First-principles data

Within PET-OMat-S (machine-learned potential), Mn3Fe2Co (Pm) is found to have a bulk modulus of 107 GPa.

Within r2SCAN, MnFe4 (C2/m) (+3.6% biaxial strain in the (001) plane) is found to have a net moment of 2.8 μB/atom.